Calculated properties

LDA predicts that Nb6BiSb in Pm-3 (under biaxial strain of -1.5% in the (001) plane) (remark: doubtful) has a density of states within about 0.2 eV of the Fermi level of 0.438 states/eV per atom.